Simulation summary

EAM (force field) gives Ni3Fe (R-3m, no. 166) a relative energy E_rel (reference: Pmmn structure) of 27.17 meV per atom.

DFT-PBE predicts that C15 LaNi2 (Fd-3m) (-0.5% biaxial strain in the (110) plane) has a density of 8.528 g/cm3, an average nearest-neighbour interatomic distance of 2.744 Å, a min. La–1NN distance of 3.036 Å, a maximum first-shell La–neighbour separation r_max of 3.192 Å and a (110) out-of-plane strain of 0.563 %.